[HISS] monoclinic O2Zr [No. 14], technetium incorporated on the zirconium sublattice (TcZr), net magnetization 1 μB (q = -2), 2 μB (q = -3) (remark: the spin is unsure; a lower electronic state was found; one charge is never the lowest (negative U); one vibration describes it poorly; such values missed their lab check): S_HR in charge state -2, from the geometry of charge state -3 = 75, accepting-mode phonon energy ħΩ for charge state -2, along the -2/-3 configuration coordinate = 26 meV, S_HR in charge state -3, from the geometry of charge state -2 = 53, accepting-mode phonon energy ħΩ for charge state -3, along the -2/-3 configuration coordinate = 26 meV
[r2SCAN] amorphous InZnO_x (In/Zn = 1/1), O atom (bonded to 2 In and 1 Zn at 1.92 to 2.12 Å), defect-free, melt-quenched sample 6 (remark: such values missed their lab check; a learned potential made the glass): ¹⁷O quadrupole coupling constant (C_Q) = 3.79 MHz, electric-field-gradient (EFG) asymmetry η = 0.11
[transition-state theory on RPBE//r²SCAN+rVV10] W(110), with half a layer of O in threefold hollows (2×1), reaction InMe3 → InMe2* + Me* (dissociative adsorption), 1.13 nm² cell (remark: r2SCAN+rVV10 missed its lab check on barriers; a barrierless path may exist): log10 of the rate in s⁻¹ per unoccupied site for gas-phase reactant at 1 Torr crossing the barrier at 400 °C = -4.5
[r²SCAN molecular dynamics] clean Si(100)-p(2×2) with buckled dimers, one impact of a neutral 25 eV Br atom, incident perpendicular to a 0 K slab, targeted 0.1 Å from the uppermost Si atom, undeflected path passing 0.10 Å from a top Si atom and 1.82 Å from one 1.4 Å below the top (remark: not checked against measurements; not converged with the k-mesh; one trajectory, not a mean): relaxed depth of the retained Br under the host's uppermost atom, negative when above = 0.1 Å, N_broken, slab bonds still broken between remaining atoms after relaxing = 5, number of bonds formed anew between the slab's remaining atoms, relaxed structure = 7
[r²SCAN ΔSCF on r²SCAN+rVV10 geometries] bare InP (110) substrate, In atom (in C2H6In; bonded to 2 C, and to 2 P of the surface) of the adsorbed product of the step InMe3 → InMe2* + Me*, areal coverage of 0.68 per square nanometer (remark: its lab check passed, but had no case like this; its calibration, in a metal, may not carry over; the product may have lower forms): In 3d5/2 core-level binding energy (CLBE, from the surface's pre-adsorption vacuum level, aligned to one measured peak) = 449.36 eV
[r2SCAN] Mg-doped BP (F-43m, 6.7×10²⁰ cm⁻³, 1.56% of B sites substituted), neutral dopants in a periodic supercell, undoped r2SCAN lattice parameters, without SOC (remark: not checked against measurements; its carriers are neither clearly free nor bound): ΔE_CBM (doped minus undoped, host cores aligned) = 0.041 eV, remaining spectral weight at the bottom of the conduction band = 96 %, projection of the CBM state onto Mg = 0.4 %
[harmonic transition-state theory on RPBE//rev-vdW-DF2] the reaction HCOOH* → COOH* + H* on Rh(111) precovered with 1.9 (Cp) per nm², 1.57 nm² cell (remark: an adsorbed state may be short-lived): decadic logarithm of the forward rate coefficient in s⁻¹ at 200 °C = 7.0, decadic logarithm of the forward rate coefficient in s⁻¹ at 300 °C = 8.0, decadic logarithm of the forward rate coefficient in s⁻¹ at 400 °C = 8.7
[LDA] anatase TiO2 co-doped with 1 Er substituting for Ti and 1 interstitial H per 8 formula units, most stable of the configurations tested, unstressed, P1 space group, axes in the ideal anatase setting with a ≤ b (remark: the same calculation in r2SCAN+rVV10 missed its lab check; functionals disagree on whether it's polar; the cell is polar, so this may be a frozen ferroelectric's response): relative contribution of the soft mode to the lattice dielectric constant along c = 0.24
[HSE06 on r²SCAN+rVV10 geometries] rock salt-type GaN:Cr (16.7% of cations), no applied stress, one SQS realization with cell contents Ga40Cr8N48 (remark: the same calculation in r2SCAN+rVV10 missed its lab check; an electronic state is unsure): relative energy with respect to the wurtzite phase = 544.2 meV per formula unit
[RPBE + harmonic transition-state theory on rescaled r²SCAN geometries and vibrations] cubic Al [No. 225], Ar_i migration, host Al pushed off its site and replaced by Ar in the relaxed initial state (remark: not checked against measurements; the small cell strains the interstitial, raising its energy; the small cell strains the saddle, raising its energy; most of the impurity would be trapped at vacancies, so a measured diffusivity would be lower; reaching this path from the most stable site may cost more): log10 diffusivity (m²/s, T = 100 °C) = -17.3, log10 diffusivity (m²/s, T = 400 °C) = -12.7, log10 diffusivity (m²/s, T = 800 °C) = -10.6, diffusion activation energy Q (from the slope of the Arrhenius plot at 400 °C) = 0.76 eV, log10 D_0 (D_0 in m²/s, T = 400 °C) = -7.1
[rev-vdW-DF2//r²SCAN+rVV10] chlorinated α-Al2O3(0001) with 5.1 on-top Cl and 5.1 bridging OH per nm², reaction O-H* + AlMe2(OiPr) → O-AlMe(OiPr)* + CH4 (first ligand exchange), in-plane supercell area 1.37 nm² (remark: not checked against measurements): energy of adsorption before reaction, with negative values for bound states = -1.14 eV, energy change on going from the separated reactants to the separated products = -2.06 eV, E_rxn at the most stable site found (separated products vs. separated reactants) = -2.52 eV, product-complex energy relative to the separated reactants (products adsorbed, not yet desorbed) = -2.15 eV, energy required to desorb the gaseous product = 0.09 eV
[optB86b-vdW on r²SCAN geometries] orthorhombic CMo2 [No. 60], yttrium diffusion by exchange with a vacancy, on the Mo site, paired with a V_Mo, axes a < c < b (remark: the same calculation in r2SCAN missed its lab check): activation energy of diffusion at a fixed vacancy concentration = 2.37 eV